First-principles data

At the G0W0@r²SCAN level, Al2Cu3Pd4 in P-3m1 shows an inelastic lifetime τ of 2 eV electrons in the G0W0 approximation of 10.3 fs, a G0W0 electron inelastic mean free path at 2 eV of 12.6 nm, a G0W0 electron inelastic mean free path at 5 eV of 2.19 nm, an inelastic lifetime τ of 2 eV holes in the G0W0 approximation of 18.9 fs and a hot-hole inelastic mean free path λ_h at 2 eV from one-shot GW of 1.7 nm.